Task: estimate the PET-MAD-S 1.6 (machine-learned potential) result for Zn2In2GaGe (P1) (remark: doubtful).
Answer: B0 48 GPa

Q: What does HSE06 give for Mg2TiGeO6 (C2/m, No. 12)?
A: The enthalpy of formation is -2.6 eV atom⁻¹.

Task: estimate the LDA result for Ir2CoAl3 (P4/mmm).
Answer: net magnetic moment μ 0.0 μ_B/atom

Q: What does r2SCAN give for Ru5NiAl6 (Cmmm, No. 65)?
A: The unit-cell parameter a is 4.180 Å, the lattice parameter b is 12.54 Å, the cell parameter along the c axis is 5.970 Å, the calculated density is 7.708 g/cc and the mean nearest-neighbour distance is 2.552 Å.

Task: estimate the mBJ result for Pb3Zn2CdS3Se3 (Cm, No. 8).
Answer: hole conductivity effective mass (directional harmonic mean) 0.929 m0

Q: What does HSEsol give for BaAu3Cu2 (P6/mmm, No. 191) (at the lattice parameters of BaPt3Cu2)?
A: The elastic stiffness constant C33 is 231.2 GPa, the elastic stiffness constant C44 is 48.02 GPa, the νH is 0.350, the isotropic aggregate VP is 4.102 km/s, the transverse wave speed cT in a polycrystalline solid is 1.970 km/s and the Debye temperature derived from elastic moduli is 253.6 K.

Task: estimate the PBEsol result for Ga4AsSb3 (I-42m).
Answer: elastic stiffness constant C44 41.44 GPa, νH 0.256, calculated Vickers hardness (empirical relation) 4.943 GPa, isotropic aggregate VP 4.257 km/s, transverse wave speed cT in a polycrystalline solid 2.437 km/s and Debye temperature derived from elastic moduli 268.4 K

Q: What does EAM (force field) give for AuCu2Al (P4/mmm)?
A: The elastic stiffness constant C44 is 52.45 GPa, the νH is 0.364, the isotropic aggregate VP is 3.981 km/s, the transverse wave speed cT in a polycrystalline solid is 1.843 km/s and the Debye temperature derived from elastic moduli is 253.2 K.

Q: What does r2SCAN+rVV10 give for HfPtS4 (P-3m1, No. 164) (at the lattice parameters of TiPtS4)?
A: The calculated Eg (direct) is 1.512 eV.

Task: estimate the r2SCAN+D3(BJ) result for PoAsBr (P3m1, No. 156).
Answer: B0 38 GPa

Q: What does HSE06 give for B2PAs (I-42d) (+1.6% uniaxial strain along [001])?
A: The unit-cell parameter a is 4.631 Å, the cell parameter along the c axis is 9.422 Å, the calculated density is 4.192 g/cc, the mean nearest-neighbour distance is 1.993 Å, the distance from phosphorus to the closest atom in its first coordination shell is 1.969 Å and the longest P–X distance (X = first-shell neighbor) is 1.969 Å.

Task: estimate the PBEsol result for luzonite Cu3AsS4.
Answer: enthalpy of formation -0.2 eV atom⁻¹
In experiments on Cu3AsS4 (phase not stated), the formation enthalpy is -172.2 kJ/mol (298 K, EMF).